Simulation summary

## amorphous Ga2O3, 22 non-hydroxyl O atoms (those within 4 Å of the defect) at an O vacancy holding two H (charge +2; as one H on metal and a hydroxyl; the missing O was bonded to 4 Ga; nearest metals Ga at 1.8 Å, Ga at 2.1 Å, Ga at 2.2 Å, Ga at 2.4 Å and Ga at 3.3 Å)
DFT-r2SCAN results
remark: not checked against measurements; a learned potential made the glass; without the cell's charged background, about 0.2 eV higher per unit of positive charge
site-averaged initial-state O 1s CLBE shift relative to the same sites without the defect: 0.26 eV

## a free-standing (111) film of 3 cation layers cut from rhombohedral (R3) HfO2, indexed on a 5.1 × 5.1 × 5.1 Å cell, bare, faces named by its polarization as cut
HSE06 on r2SCAN+rVV10 geometries results
remark: not checked against measurements; the film left that phase as it relaxed, and what it became depends on the search
slab energy in excess of the bulk crystal divided by the total area of both surfaces: 1.019 J/m2
relative energy ΔE referenced to monoclinic P21/c bulk: 678.0 meV per cation
vacuum level of the positively polarized surface relative to the negatively polarized surface: 0.00 eV

## Hf0.25Zr0.75O2 in the polar orthorhombic phase (space group Pca2_1, No. 29) with uncompensated V_O on 1.56% of O sites, stress-free, single Zr24Hf8O63 special quasirandom structure, collective polarization reversal through the Pbcm intermediate with oxygen crossing the cation planes
r2SCAN+rVV10 results
average anion displacement relative to the cations: 0.692 Å
path-averaged dynamical charge of the anion: -2.03 e

## bare Au(111), ordered monolayer of the thiol C12H26S (R-SH → RS* + ½ H2, R = dodecyl), 3.92 molecules per nm², 2 per cell
optB88-vdW on rev-vdW-DF2 geometries results
remark: not checked against measurements; noisy by about 0.05 eV; without the herringbone reconstruction
surface work function prior to functionalisation: 5.51 eV